Simulation summary

| compound | symmetry | system | experimental value | theory | remark | result |
|---|---|---|---|---|---|---|
| LiMgAlF6 | P321 | - | - | Boltzmann equation in r2SCAN+rVV10 | - | ratio of coherence conductivity κ$_c$ to total lattice thermal conductivity κ$_L$ at 300 K (BTE with the r2SCAN functional) 14.83 %; highest-to-lowest directional ratio of lattice thermal conductivity κ$_l$ at 300 K obtained by solving the BTE with r2SCAN force constants 1.02; worst-direction phonon thermal conductivity k$_{ph}$ at 300 K (Boltzmann transport, r2SCAN) 6.14 W/mK; average phonon broadening relative to mode frequency at 300 K from the BTE with the r2SCAN functional 1.84 %; direction-averaged lattice thermal conductivity κ$_L$ at 300 K from dispersion-corrected r2SCAN 6.19 W/mK |
| GdVO4 | I41/amd | - | density 5.48 g/cm³ (zircon, single crystal) | r²SCAN | - | density 5.48 g cm⁻³; signed distance to the hull of all other phases (positive above) -212 meV atom⁻¹; cohesive energy E$_c$ 6.59 eV per atom |
| stannite copper manganese tin sulfide | - | - | - | Meep, on r2SCAN with the gap of HSE06 | - | polarization extinction ratio (PER) of the wire grid at 248 nm 27.6 dB; optical transmission through the wire-grid polarizer (WGP) at 248 nm 47 % |
| Ga3AlO6 | P-1 | - | - | r²SCAN | - | lattice contribution to the thermal conductivity along a at 300 K (Boltzmann transport, r2SCAN functional) 17.35 W/mK; phonon thermal conductivity along b at 300 K from r²SCAN Boltzmann transport calculations 13.86 W/mK; c-axis κ$_{lat}$ at 300 K from first-principles Boltzmann transport (r²SCAN) 16.81 W/mK; phonon MFP at 50% of cumulative κ$_L$ at 300 K from the Boltzmann transport equation with r2SCAN 100.6 nm; directionally averaged lattice thermal conductivity κ$_l$ at 300 K for a monoisotopic composition (Peierls–Boltzmann equation, r2SCAN) 15.87 W/mK; fractional four-phonon contribution to the inverse lifetime of heat-carrying phonons at 300 K from Boltzmann transport theory at the r2SCAN level 3.0 % |
| RhSSb | P2$_1$3, No. 198 | - | - | PBEsol, with the gap widened to HSE06's | - | electronic part of the relative permittivity after widening the bandgap to that of HSE06 17.0; total (electronic + ionic) dielectric constant with the gap shifted to that of HSE06 23.1 |
| CdCu$_2$GeS$_2$Te$_2$ | Pmn2$_1$, No. 31 | - | - | r²SCAN | - | net spin moment 0.00 Bohr magnetons per atom |
| Ga$_2$TaZn | P4/mmm, No. 123 | - | - | r²SCAN | - | modulus of elasticity in shear 56 GPa; Young's modulus E 148 GPa |
| zincblende Ge$_{0.5}$Si$_{0.5}$ | - | (1 0 0) surface | - | r2SCAN+rVV10 | may be polar | E$_{surf}$ 1.47 J/m² |
| Y3Zr2N4 | P-3m1 | - | - | r2SCAN, for the best-conducting or the mean polarisation | above a zero of ε1 at 0.36 eV that is too damped to count | lowest plasmon energy for the most conductive or the average polarisation 2.75 eV |
| NaCl-type tin arsenide | - | (2 1 0) surface | - | r²SCAN | - | workfunction 4.48 eV |
| Ba$_2$Bi$_2$O$_5$ | P2$_1$/c, No. 14 | - | - | HSE06 | - | theoretical min. direct gap 3.00 eV |
| GaNTa$_3$ | Pm$\bar{3}$m, No. 221 | - | - | r²SCAN | - | theoretical band gap 0.00 eV |
| LiRhTe$_2$ | P$\bar{3}$m1, No. 164 | - | - | r2SCAN+rVV10 | - | theoretical band gap 0.00 eV |
| BiCrO4F | P21/c | temperature: 300 | - | r2SCAN+U | - | r²SCAN+U Boltzmann transport lattice thermal conductivity κ$_{lat}$ along [001] at 300 K 1.11 W/mK |
| AsCuHfSi | P4/nmm, No. 129 | - | - | Ziman's formula (on r2SCAN's electron-phonon coupling, with PBEsol's spin-orbit correction) | - | r2SCAN phonon-limited temperature coefficient of resistivity α at 300 K with any correction for spin-orbit coupling 0.397 % per K |
| Ca3In2Si3O12 | Ia-3d | - | - | r2SCANh | - | net spin moment 0.00 Bohr magnetons per atom |
| AlMn$_3$Nb$_2$ | P6$_3$/mmc, No. 194 | - | - | r²SCAN | - | modulus of elasticity in shear 104 GPa; Young's modulus E 239 GPa |
| Cu8Ge | I4/mmm | - | - | r²SCAN | - | cell volume per atom 11.8 Å³/atom |
| Mg$_2$NSc$_6$ | Fm$\bar{3}$m, No. 225 | (1 1 0) surface | - | r²SCAN | - | E$_{surf}$ 1.50 J/m² |
| BiLaO$_3$ | R3c, No. 161 | - | - | r2SCANh | - | cell volume per atom 17.1 Å³/atom |
| ZrSnO4 | P2/c | temperature: 300 | - | r²SCAN | - | r2SCAN phonon thermal conductivity κ$_{ph}$ in the direction of best heat conduction at 300 K 14.03 W/mK; directionally averaged lattice thermal conductivity κ$_l$ at 300 K for a monoisotopic composition (Peierls–Boltzmann equation, r2SCAN) 12.66 W/mK; fractional four-phonon contribution to the inverse lifetime of heat-carrying phonons at 300 K from Boltzmann transport theory at the r2SCAN level 2.8 %; phonon MFP at 50% of cumulative κ$_L$ at 300 K from the Boltzmann transport equation with r2SCAN 48.0 nm; lattice contribution to the thermal conductivity along a at 300 K (Boltzmann transport, r2SCAN functional) 13.82 W/mK; phonon thermal conductivity along b at 300 K from r²SCAN Boltzmann transport calculations 10.37 W/mK |
| O$_7$Sc$_5$ | C2/m, No. 12 | spin-orbit: if heavy | - | r²SCAN | - | logarithmic average phonon frequency ω$_{log}$ in r2SCAN, including any spin-orbit correction 40.8 meV; λ × mean-squared phonon energy from r2SCAN (SOC correction included, if any) 607 meV²; μ₀H_c(0 K) 0 mT |
| Br$_6$CuS$_2$ | P$\bar{1}$, No. 2 | (0 1 0) surface | - | r2SCAN+rVV10 | - | E$_{surf}$ 0.16 J/m² |
| ordered Sr$_{0.8}$Ca$_{0.2}$O | R$\bar{3}$m, No. 166 | temperature: 300 | - | r²SCAN | - | maximum directional lattice thermal conductivity at 300 K from the Boltzmann transport equation with r2SCAN 7.63 W/mK; directionally averaged lattice thermal conductivity κ$_l$ at 300 K for a monoisotopic composition (Peierls–Boltzmann equation, r2SCAN) 7.46 W/mK; fractional four-phonon contribution to the inverse lifetime of heat-carrying phonons at 300 K from Boltzmann transport theory at the r2SCAN level 8.2 %; phonon MFP at 50% of cumulative κ$_L$ at 300 K from the Boltzmann transport equation with r2SCAN 48.1 nm; lattice contribution to the thermal conductivity along a at 300 K (Boltzmann transport, r2SCAN functional) 7.63 W/mK; phonon thermal conductivity along b at 300 K from r²SCAN Boltzmann transport calculations 7.63 W/mK |